Calculated properties

Task: estimate the DFT (PBEsol) result for a two-dimensional structure of AsP5 (remark: doubtful).
Answer: ionization energy 4.84 eV

Task: estimate the HISS result for a sheet of Cu2MoBr6.
Answer: ionization energy 7.22 eV

Q: What does rev-vdW-DF2 give for the (11-20) face of SrCu2Se2 in P-3m1 (slab thickness = 10.3 Å)?
A: The ionization energy is 3.87 eV.

Q: What does r2SCAN meta-GGA give for the (010) face of Sr2Bi2O2S3 in C2/m (slab thickness = 4.0 Å)?
A: The ionization energy is 5.48 eV.

Q: What does DFT (PBEsol) give for the (010) surface of CaH2F4 in Fddd (10.1 Å film)?
A: The ionization energy is 8.76 eV.

Task: estimate the HSE06 hybrid DFT result for the (100) surface of α-YSF in P4/nmm (20.5 Å film).
Answer: ionization energy 6.18 eV

Q: What does HSE06+D3 give for a two-dimensional structure of Hf3ZrTiSe10 in Cm (1L)?
A: The ionization energy is 5.95 eV.

Task: estimate the HSE06 hybrid DFT result for the (11-20) face of HgGa4P4Se in R3m (slab thickness = 5.8 Å).
Answer: ionization energy 5.95 eV

Task: estimate the HSE12s result for the (010) face of MgZn2Te3 in Cc (slab thickness = 19.8 Å).
Answer: ionization energy 5.90 eV

Q: What does r²SCAN+SOC give for the (010) face of OI-HfO2 (slab thickness = 15.0 Å)?
A: The ionization energy is 7.40 eV.

Task: estimate the DFT (PBEsol) result for the (100) face of Ca3N2 in C2/m (slab thickness = 12.1 Å).
Answer: ionization energy 2.60 eV

Q: What does DFT (PBEsol) give for Sb substituting for Pb in a sheet of PbFAt (1 in 8) (remark: doubtful)?
A: The ionization energy is 4.64 eV.

Q: What does DFT (PBEsol) give for the (001) face of KAuCl4 in P21/c (slab thickness = 12.0 Å)?
A: The ionization energy is 6.57 eV.

Task: estimate the HSEsol+SOC result for a (11-20) film of MgLa2HfO6 (about 11 Å thick, with Se for the outermost O).
Answer: ionization energy 7.51 eV

Q: What does r²SCAN+D3(BJ)-ATM give for a two-dimensional structure of Sn2Se3Te in Pmn21 (2-layer) (remark: doubtful)?
A: The ionization energy is 5.42 eV.

Task: estimate the HSE06 hybrid DFT result for the (100) face of PuOF in P4/nmm (slab thickness = 5.9 Å).
Answer: ionization energy 2.99 eV

Q: What does r2SCAN meta-GGA give for the (100) face of NaLi2CrO4 in I-42m (slab thickness = 10.0 Å)?
A: The ionization energy is 4.79 eV.

Q: What does r2SCAN meta-GGA give for the (001) surface of CsF2 in I4/mmm (14.2 Å film)?
A: The ionization energy is 7.41 eV.

Q: What does DFT (PBEsol) give for the (100) surface of SnSe3 in P21/m (5.6 Å film)?
A: The ionization energy is 4.81 eV.

Q: What does r2SCAN meta-GGA give for the (010) face of GaAlAsSb in Pmc21 (slab thickness = 14.4 Å)?
A: The ionization energy is 4.82 eV.

Task: estimate the PBEsol+U result for the (010) face of KMnF4 in P21/c (slab thickness = 7.7 Å).
Answer: ionization energy 6.35 eV

Task: estimate the DFT (PBEsol) result for the (110) surface of Ba2Hf3O8 in C2/m (5.7 Å film).
Answer: ionization energy 4.98 eV

Task: estimate the r2SCAN meta-GGA result for the (0001) face of Pt2AgTe3 in P-3m1 (slab thickness = 5.2 Å).
Answer: ionization energy 4.78 eV

Task: estimate the DFT-LDA result for the (10-10) surface of CsK2At3 in P-3m1 (18.1 Å film).
Answer: ionization energy 4.61 eV